Within r2SCAN+rVV10, MoSn2 (space group P6_222) (remark: doubtful: it includes the strain energy of another functional's geometry) is found to have an E_f of 0.2 eV per atom.

A sheet of CdZnCl4 (space group P2/m) (1 layer) was studied in DFT (PBE) (remark: doubtful: it includes the strain energy of another functional's geometry), where its E_f equals -1.1 eV per atom.

Within MACE-MPA-0+D3(BJ) (machine-learned potential), tetragonal perovskite SrZrO3 is found to have an E_f of -3.5 eV per atom. In the lab, SrZrO3 (Pnma) shows a formation enthalpy of -3.6634 eV/atom (298 K).

Within DFT (PBEsol), Hf2ZrTiO8 (space group C222) is found to have an E_f of -3.5 eV per atom.

Within PBE+D3(BJ), Sn3S5Se (space group R3) is found to have an E_f of -0.5 eV per atom.

Within PET-MAD-S 1.6 (machine-learned potential), Al5P2As3 (space group I-4m2) is found to have an E_f of -0.7 eV per atom.

Ru2Si (space group Pnma) was studied in DFT (PBEsol), where its E_f equals -0.4 eV per atom.

A 2D form of ScNbSe2Te2 (space group Pmn2_1) (1 layer) was studied in rVV10 (remark: doubtful: it includes the strain energy of another functional's geometry), where its E_f equals -0.7 eV per atom.

Within PET-OMat-S+D3(BJ) (machine-learned potential), In4Se3S (space group P3m1) is found to have an E_f of -0.5 eV per atom.

HgS (space group P6_3mc) was studied in r2SCAN+D3(BJ) (remark: doubtful: it includes the strain energy of another functional's geometry), where its E_f equals -0.3 eV per atom. Experiment gives HgS (α (cinnabar), P3121) a formation enthalpy of -58.2 kJ/mol (298 K).

NbSnS4 (space group C2/m) was studied in PET-OMat-S (machine-learned potential) (remark: doubtful: it includes the strain energy of another functional's geometry), where its E_f equals -0.6 eV per atom.

NbAs (space group I4_1md) was studied in rev-vdW-DF2 (remark: doubtful: it includes the strain energy of another functional's geometry), where its E_f equals -0.7 eV per atom.

Cs6YSc2As3Se3 (space group P-62m) was studied in DFT-LDA (remark: doubtful: it includes the strain energy of another functional's geometry), where its E_f equals -0.7 eV per atom.

A 2D form of BaBi2O4 was studied in SevenNet-l3i5 (machine-learned potential), where its E_f equals -1.7 eV per atom.

Ti2Pt2AlAs (space group Pmn2_1) was studied in PET-OMAD-S (machine-learned potential), where its E_f equals -0.8 eV per atom.

SnSiO4 (space group I4_1md) was studied in PBE+D3(BJ), where its E_f equals -2.0 eV per atom.

SnSi4Ge4C (space group Cm) was studied in PET-OMAD-S (machine-learned potential), where its E_f equals 0.2 eV per atom.

Within WC, Ta2VNbO10 (space group Amm2) is found to have an E_f of -2.7 eV per atom.

A 2D form of InGaSe2 (space group R3m) (1 layer) was studied in PBE+D3(BJ), where its E_f equals -0.4 eV per atom.

LaZnPt4 (space group Cmmm) was studied in DFT (PBEsol), where its E_f equals -0.8 eV per atom.

SbAs7S12 (space group Pm) was studied in PBE+D3(BJ), where its E_f equals -0.2 eV per atom.

Within revPBE+D3(BJ), BiSb5Se3Te6 (space group Cm) (remark: doubtful: it includes the strain energy of another functional's geometry) is found to have an E_f of -0.2 eV per atom.

Within r2SCAN meta-GGA, Sc2Ge2Se5 (space group P-3m1) (remark: doubtful: it includes the strain energy of another functional's geometry) is found to have an E_f of -1.1 eV per atom.

Within optB86b-vdW, WMoS4 (space group C2/m) (remark: doubtful: it includes the strain energy of another functional's geometry) is found to have an E_f of -1.0 eV per atom.

wurtzite AlN (space group P63mc) was studied in r2SCAN meta-GGA (remark: doubtful: it includes the strain energy of another functional's geometry), where its E_f equals -1.7 eV per atom. Experiment gives AlN (P63mc) a formation enthalpy of -318 kJ/mol, or -1.648 eV/atom (298.15 K).

delafossite CuInO2 (space group R-3m) was studied in DFT-LDA (remark: doubtful: it includes the strain energy of another functional's geometry), where its E_f equals -1.3 eV per atom.

ScAlO3 (space group R3c) was studied in BLYP (remark: doubtful: it includes the strain energy of another functional's geometry), where its E_f equals -3.3 eV per atom.

NdPt3 (space group Pm-3m) was studied in MACE-MPA-0 (machine-learned potential), where its E_f equals -0.9 eV per atom.

Al2GaP2As (space group Imm2) was studied in DFT (PBEsol), where its E_f equals -0.5 eV per atom.

ScNbSi2 (space group Pmc21) was studied in DFT-LDA (remark: doubtful: it includes the strain energy of another functional's geometry), where its E_f equals -0.8 eV per atom.

Within SevenNet-0+D3(BJ) (machine-learned potential), Mg2OsH6 (space group Fm-3m) is found to have an E_f of -0.4 eV per atom.

Al8C4SO3 (space group R3m) was studied in DFT (PBEsol), where its E_f equals -0.9 eV per atom.